{"compound": "amorphous Zr28.3Ba7.5O64.2", "method": "r2SCAN+rVV10", "remark": "a learned potential made the glass; this method failed its lab check; its conductivities tend to be low", "Allen-Feldman thermal conductivity (100 K) [W/(m K)]": 0.392, "Allen-Feldman thermal conductivity (150 K) [W/(m K)]": 0.545, "Allen-Feldman thermal conductivity (200 K) [W/(m K)]": 0.653, "Allen-Feldman thermal conductivity (250 K) [W/(m K)]": 0.728, "Allen-Feldman thermal conductivity (400 K) [W/(m K)]": 0.842, "Allen-Feldman thermal conductivity (500 K) [W/(m K)]": 0.876}
{"compound": "amorphous Si:H (42 at.% H, density 1.881 g/cm³)", "method": "r2SCAN+rVV10", "remark": "a learned potential made the glass; this method failed its lab check; its conductivities tend to be low", "Allen-Feldman thermal conductivity (100 K) [W/(m K)]": 0.291, "Allen-Feldman thermal conductivity (150 K) [W/(m K)]": 0.367, "Allen-Feldman thermal conductivity (200 K) [W/(m K)]": 0.415, "Allen-Feldman thermal conductivity (250 K) [W/(m K)]": 0.448, "Allen-Feldman thermal conductivity (400 K) [W/(m K)]": 0.498, "Allen-Feldman thermal conductivity (500 K) [W/(m K)]": 0.512}
{"compound": "amorphous Zr11.4Ta9.5Ge7Te3.8O68.3", "method": "r2SCAN+rVV10", "remark": "a learned potential made the glass; this method failed its lab check; its conductivities tend to be low", "Allen-Feldman thermal conductivity (100 K) [W/(m K)]": 0.360, "Allen-Feldman thermal conductivity (150 K) [W/(m K)]": 0.492, "Allen-Feldman thermal conductivity (200 K) [W/(m K)]": 0.587, "Allen-Feldman thermal conductivity (250 K) [W/(m K)]": 0.656, "Allen-Feldman thermal conductivity (400 K) [W/(m K)]": 0.773, "Allen-Feldman thermal conductivity (500 K) [W/(m K)]": 0.811}
{"compound": "amorphous indium-silicon-tellurium (20 at.% In, 29 at.% Si and 51 at.% Te)", "method": "r2SCAN+rVV10", "remark": "a learned potential made the glass; this method failed its lab check; its conductivities tend to be low", "Allen-Feldman thermal conductivity (100 K) [W/(m K)]": 0.120, "Allen-Feldman thermal conductivity (150 K) [W/(m K)]": 0.125, "Allen-Feldman thermal conductivity (200 K) [W/(m K)]": 0.127, "Allen-Feldman thermal conductivity (250 K) [W/(m K)]": 0.128, "Allen-Feldman thermal conductivity (400 K) [W/(m K)]": 0.129, "Allen-Feldman thermal conductivity (500 K) [W/(m K)]": 0.130}
{"compound": "amorphous ITZO (Zn:Sn:In = 38:37:25)", "method": "r2SCAN+rVV10", "remark": "a learned potential made the glass; this method failed its lab check; its conductivities tend to be low", "Allen-Feldman thermal conductivity (100 K) [W/(m K)]": 0.444, "Allen-Feldman thermal conductivity (150 K) [W/(m K)]": 0.584, "Allen-Feldman thermal conductivity (200 K) [W/(m K)]": 0.680, "Allen-Feldman thermal conductivity (250 K) [W/(m K)]": 0.746, "Allen-Feldman thermal conductivity (400 K) [W/(m K)]": 0.847, "Allen-Feldman thermal conductivity (500 K) [W/(m K)]": 0.876}
{"compound": "amorphous Si24.4La14.4O42.8N18.4", "method": "r2SCAN+rVV10", "remark": "a learned potential made the glass; this method failed its lab check; its conductivities tend to be low", "Allen-Feldman thermal conductivity (600 K) [W/(m K)]": 0.804}
{"compound": "amorphous Y21.8Hf17.9O44N16.3", "method": "r2SCAN+rVV10", "remark": "a learned potential made the glass; this method failed its lab check; its conductivities tend to be low", "Allen-Feldman thermal conductivity (100 K) [W/(m K)]": 0.437, "Allen-Feldman thermal conductivity (150 K) [W/(m K)]": 0.586, "Allen-Feldman thermal conductivity (200 K) [W/(m K)]": 0.693, "Allen-Feldman thermal conductivity (250 K) [W/(m K)]": 0.766, "Allen-Feldman thermal conductivity (400 K) [W/(m K)]": 0.880, "Allen-Feldman thermal conductivity (500 K) [W/(m K)]": 0.914}
{"compound": "amorphous Si22.7Ti8.6Sr3.1O65.6", "method": "r2SCAN+rVV10", "remark": "a learned potential made the glass; this method failed its lab check; its conductivities tend to be low", "Allen-Feldman thermal conductivity (600 K) [W/(m K)]": 1.01}
{"compound": "amorphous Si33.2Mg9.9O18.2N38.7", "method": "r2SCAN+rVV10", "remark": "a learned potential made the glass; this method failed its lab check; its conductivities tend to be low", "Allen-Feldman thermal conductivity (100 K) [W/(m K)]": 0.485, "Allen-Feldman thermal conductivity (150 K) [W/(m K)]": 0.764, "Allen-Feldman thermal conductivity (200 K) [W/(m K)]": 0.972, "Allen-Feldman thermal conductivity (250 K) [W/(m K)]": 1.13, "Allen-Feldman thermal conductivity (400 K) [W/(m K)]": 1.39, "Allen-Feldman thermal conductivity (500 K) [W/(m K)]": 1.49}
{"compound": "amorphous Al19.8Si16.8O63.4", "method": "r2SCAN+rVV10", "remark": "a learned potential made the glass; this method failed its lab check; its conductivities tend to be low", "Allen-Feldman thermal conductivity (600 K) [W/(m K)]": 1.29}
{"compound": "amorphous Sb53Te28S19", "method": "r2SCAN+rVV10", "remark": "a learned potential made the glass; this method failed its lab check; its conductivities tend to be low", "Allen-Feldman thermal conductivity (100 K) [W/(m K)]": 0.146, "Allen-Feldman thermal conductivity (150 K) [W/(m K)]": 0.153, "Allen-Feldman thermal conductivity (200 K) [W/(m K)]": 0.156, "Allen-Feldman thermal conductivity (250 K) [W/(m K)]": 0.157, "Allen-Feldman thermal conductivity (400 K) [W/(m K)]": 0.159, "Allen-Feldman thermal conductivity (500 K) [W/(m K)]": 0.159}
{"compound": "amorphous Si81H7N7C5 at 2.258 g/cm³", "method": "r2SCAN+rVV10", "remark": "a learned potential made the glass; this method failed its lab check; its conductivities tend to be low", "Allen-Feldman thermal conductivity (600 K) [W/(m K)]": 0.738}
{"compound": "amorphous Si22.5Ca16.3O61.2", "method": "r2SCAN+rVV10", "remark": "a learned potential made the glass; this method failed its lab check; its conductivities tend to be low", "Allen-Feldman thermal conductivity (600 K) [W/(m K)]": 0.973}
{"compound": "amorphous Al22Si18O42N18", "method": "r2SCAN+rVV10", "remark": "a learned potential made the glass; this method failed its lab check; its conductivities tend to be low", "Allen-Feldman thermal conductivity (600 K) [W/(m K)]": 1.57}
{"compound": "amorphous Hf33.8Si4.6O30.8N30.8", "method": "r2SCAN+rVV10", "remark": "a learned potential made the glass; this method failed its lab check; its conductivities tend to be low", "Allen-Feldman thermal conductivity (600 K) [W/(m K)]": 0.933}
{"compound": "amorphous B0.301C0.699:H (7 at.% H, density 1.862 g/cm³)", "method": "r2SCAN+rVV10", "remark": "a learned potential made the glass; this method failed its lab check; its conductivities tend to be low", "Allen-Feldman thermal conductivity (600 K) [W/(m K)]": 2.16}
{"compound": "amorphous Al40.1Si2.6O41.3N16", "method": "r2SCAN+rVV10", "remark": "a learned potential made the glass; this method failed its lab check; its conductivities tend to be low", "Allen-Feldman thermal conductivity (100 K) [W/(m K)]": 0.560, "Allen-Feldman thermal conductivity (150 K) [W/(m K)]": 0.898, "Allen-Feldman thermal conductivity (200 K) [W/(m K)]": 1.16, "Allen-Feldman thermal conductivity (250 K) [W/(m K)]": 1.35, "Allen-Feldman thermal conductivity (400 K) [W/(m K)]": 1.68, "Allen-Feldman thermal conductivity (500 K) [W/(m K)]": 1.78}
{"compound": "amorphous Si0.456C0.544:H (21 at.% H, density 2.476 g/cm³)", "method": "r2SCAN+rVV10", "remark": "a learned potential made the glass; this method failed its lab check; its conductivities tend to be low", "Allen-Feldman thermal conductivity (100 K) [W/(m K)]": 0.458, "Allen-Feldman thermal conductivity (150 K) [W/(m K)]": 0.720, "Allen-Feldman thermal conductivity (200 K) [W/(m K)]": 0.908, "Allen-Feldman thermal conductivity (250 K) [W/(m K)]": 1.04, "Allen-Feldman thermal conductivity (400 K) [W/(m K)]": 1.26, "Allen-Feldman thermal conductivity (500 K) [W/(m K)]": 1.33}
{"compound": "amorphous silver-phosphorus-tellurium-selenium (13 at.% Ag, 9 at.% P, 73 at.% Te and 5 at.% Se)", "method": "r2SCAN+rVV10", "remark": "a learned potential made the glass; this method failed its lab check; its conductivities tend to be low", "Allen-Feldman thermal conductivity (100 K) [W/(m K)]": 0.150, "Allen-Feldman thermal conductivity (150 K) [W/(m K)]": 0.155, "Allen-Feldman thermal conductivity (200 K) [W/(m K)]": 0.157, "Allen-Feldman thermal conductivity (250 K) [W/(m K)]": 0.158, "Allen-Feldman thermal conductivity (400 K) [W/(m K)]": 0.159, "Allen-Feldman thermal conductivity (500 K) [W/(m K)]": 0.159}
{"compound": "amorphous B17.6Zn16.7Si7.5O58.2", "method": "r2SCAN+rVV10", "remark": "a learned potential made the glass; this method failed its lab check; its conductivities tend to be low", "Allen-Feldman thermal conductivity (600 K) [W/(m K)]": 0.764}
{"compound": "amorphous La20.6Ta10.8Zr1.7Te1.7O65", "method": "r2SCAN+rVV10", "remark": "a learned potential made the glass; this method failed its lab check; its conductivities tend to be low", "Allen-Feldman thermal conductivity (100 K) [W/(m K)]": 0.382, "Allen-Feldman thermal conductivity (150 K) [W/(m K)]": 0.503, "Allen-Feldman thermal conductivity (200 K) [W/(m K)]": 0.587, "Allen-Feldman thermal conductivity (250 K) [W/(m K)]": 0.646, "Allen-Feldman thermal conductivity (400 K) [W/(m K)]": 0.738, "Allen-Feldman thermal conductivity (500 K) [W/(m K)]": 0.765}
{"compound": "amorphous Al18.6Ti17.9O63.6", "method": "r2SCAN+rVV10", "remark": "a learned potential made the glass; this method failed its lab check; its conductivities tend to be low", "Allen-Feldman thermal conductivity (600 K) [W/(m K)]": 1.62}
{"compound": "amorphous Si27.3Al7.3O65.5", "method": "r2SCAN+rVV10", "remark": "a learned potential made the glass; this method failed its lab check; its conductivities tend to be low", "Allen-Feldman thermal conductivity (600 K) [W/(m K)]": 1.12}
{"compound": "amorphous Hf17.8Al13.9Si3.9O64.3", "method": "r2SCAN+rVV10", "remark": "a learned potential made the glass; this method failed its lab check; its conductivities tend to be low", "Allen-Feldman thermal conductivity (600 K) [W/(m K)]": 0.996}